Calculated properties

rhombohedral intermetallic SrCa3Mg6Ga2 [No. 160] | r²SCAN+SOC | N(E) within ~0.4 eV of EF 0.580 states/eV per atom
monoclinic intermetallic V2W [No. 12] | LDA | N(E) within ~0.4 eV of EF 1.127 states/eV per atom
monoclinic intermetallic IrPtRh2 [No. 10] | r²SCAN+SOC | N(E) within ~0.4 eV of EF 1.318 states/eV per atom | ΔE_mix vs. R-3m IrRh and R-3m PtRh 30.07 meV/atom
tetragonal intermetallic Li3InMn4Sn4 [No. 107] | PBEsol | N(E) within ~0.4 eV of EF 0.609 states/eV per atom | spin polarisation in the vicinity of the Fermi level -26.55 % | maximum zone-centre phonon frequency ω_max of the modelled cell 333.7 1/cm | maximum local spin moment 2.550 Bohr magnetons
monoclinic Re3FeB4 (rhenium iron boride) [No. 6] | PBEsol | N(E) within ~0.4 eV of EF 0.581 states/eV per atom | spin polarisation in the vicinity of the Fermi level -16.40 % | Hill shear modulus 151.4 GPa | VRH-averaged elastic modulus E 397.9 GPa | maximum zone-centre phonon frequency ω_max of the modelled cell 827.1 1/cm | maximum local spin moment 1.207 Bohr magnetons
Ti3V3Al2C4 [P-3m1], on the lattice of Ti3Ta3Al2C4 | r²SCAN+SOC | N(E) within ~0.4 eV of EF 0.456 states/eV per atom
monoclinic Sn2Se3 (tin selenide) [No. 12] | HSE12s | N(E) within ~0.4 eV of EF 0.342 states/eV per atom
monoclinic Sn2Te3 (tin telluride) [No. 12] | optPBE-vdW | N(E) within ~0.4 eV of EF 0.529 states/eV per atom
trigonal Ti2C (titanium carbide) [No. 164] | HISS | N(E) within ~0.4 eV of EF 0.472 states/eV per atom
PdPt5Cu2 [I4/mmm] | r2SCAN (remark: doubtful) | N(E) within ~0.4 eV of EF 0.814 states/eV per atom
monoclinic HfZr2N (hafnium zirconium nitride) [No. 5] | LDA | N(E) within ~0.4 eV of EF 0.704 states/eV per atom | ΔE_mix vs. P6322 Hf3N and P6322 Zr3N 4.896 meV/atom
rhombohedral Sn7SSe5Te [No. 160], on the lattice of Ge7SSe5Te | PBEsol | N(E) within ~0.4 eV of EF 0.156 states/eV per atom